r2SCAN on r2SCAN+rVV10 geometries gives a C atom (in C6H18SbSi2Zn; bonded to 3 H and Si; one of 6 alike) of the adsorbed product of the step O-ZnCl* + Sb(SiMe3)3 → O-Zn(Sb(SiMe3)2)* + SiMe3Cl (earlier: ZnCl2 binds at O-H and loses Cl as HCl) on α-cristobalite SiO2 (101) with silanol number αOH = 4.9 nm⁻² (single silanols) (adsorbate coverage of 0.61 per nm²) (remark: the product may have lower forms) a C Bader charge (ground state) of -0.69 e and a peak-to-peak variation of the initial-state carbon 1s shift among like atoms of 0.31 eV.

HSE06 at r2SCAN's lattice predicts that the C_O–Zr_Hf center in o-hafnium dioxide in Pca21, No. 29 (charge +1, at a 4-fold site of O, C1 symmetry, local vibrational mode: the only one, mainly a stretch of O-C) (remark: its lab check passed, but had no case like this) has a harm. freq. of 1007 1/cm.